Calculated properties

According to LAK on r2SCAN geometries, a Zn atom (neighbours O at 1.96, 2.00, 2.12 and 2.20 Å; H at 1.88 Å; nearest metal Zn at 2.74 Å; 1.88 Å from the defect) at an O vacancy holding one H (charge 0; as H on metal; the missing O was bonded to 4 Zn; nearest metals Zn at 1.9 Å, Zn at 1.9 Å, Zn at 2.2 Å, Zn at 2.7 Å and Zn at 2.9 Å) in amorphous GaZnO_x (Ga/Zn = 1/5) (remark: not checked against measurements; a learned potential made the glass; it may ionize in a larger cell; the isotropic part lacks core polarization; this form is never the stable one in HSE06) has an A_iso(⁶⁷Zn) of 18.8 MHz, a smallest-magnitude ⁶⁷Zn A-tensor principal component of 17.2 MHz, an intermediate-magnitude principal component of the zinc-67 hyperfine interaction of 17.9 MHz and a ⁶⁷Zn hyperfine coupling A_zz (largest-magnitude principal value) of 21.2 MHz.